Computed values

| Compound | Space group | Theory | Result | expt. |
|---|---|---|---|---|
| BiCa2Cl | I41/amd, No. 141 | r2SCAN | mass density 4.39 g/cm³; energy above the lowest-energy combination of other phases 87 meV per atom; cohesive energy per atom 3.58 eV atom⁻¹ | - |
| AlGaNa2O4 | I-4, No. 82 | r2SCAN | mass density 3.44 g/cm³; energy above the lowest-energy combination of other phases 13 meV per atom; cohesive energy per atom 4.92 eV atom⁻¹ | - |
| Ca4As2O | I-42d, No. 122 | r2SCAN+rVV10 | mass density 2.73 g/cm³; energy above the lowest-energy combination of other phases 209 meV per atom; cohesive energy per atom 4.32 eV atom⁻¹ | - |
| ReCuO4 | Fd-3m, No. 227 | r2SCAN+U+rVV10 | mass density 6.47 g/cm³; energy above the lowest-energy combination of other phases 54 meV per atom | ReCuO4 (phase not stated): density = 5.7 g/cm³ |